Simulation summary

formula  symmetry  system  functional  result
Ca2Bi2P3O12Cl  P1, triclinic  -  r²SCAN+rVV10  ρ_calc 4.84 g cm⁻³; E_hull (compound itself excluded from the hull) 46 meV per atom; E_coh 5.30 eV per atom
ZnCsSb  P6_3/mmc, hexagonal  -  r²SCAN+rVV10  ρ_calc 4.97 g cm⁻³; E_hull (compound itself excluded from the hull) -80 meV per atom; E_coh 2.26 eV per atom
Bi4SnCa4  R3m, rhombohedral  -  r2SCAN  net magnetization 0.0 μ_B/atom
Zn3Ba3N4  C2/m, monoclinic  -  r2SCAN  cell volume per atom 23 Å3/atom
VTiN2  I4_1/amd, tetragonal  (105) surface  r2SCAN  work function φ 3.1 eV
Ba5B29O4  C2, monoclinic  -  r2SCAN  cell volume per atom 11 Å3/atom
Nb5As4  I4/m, tetragonal  (110) surface  PBEsol  surface energy σ 1.0 J/m2
Pt2Au2ZrO5  Pmn21  -  r2SCAN  E_form -1.3 eV per atom
Ti2TaVN6  P-4m2  -  r2SCAN  maximum on-site magnetic moment 1.39 μ_B; energy by which FM order is favored over the best competing order -111 meV per magnetic atom
IrScBiO6  P4_2nm, tetragonal  -  r²SCAN+rVV10  ρ_calc 8.13 g cm⁻³; E_hull (compound itself excluded from the hull) 50 meV per atom; E_coh 5.27 eV per atom; Fermi-level density of states 0.12 per eV per atom
BiIr5  P4/nmm, tetragonal  -  r2SCAN  ρ_calc 18.40 g cm⁻³; E_hull (compound itself excluded from the hull) 55 meV per atom; E_coh 6.28 eV per atom; Fermi-level density of states 0.82 per eV per atom
Mo3V4O19  P2_1/m, monoclinic  spin-restricted  r²SCAN+rVV10  cell volume per atom 14 Å3/atom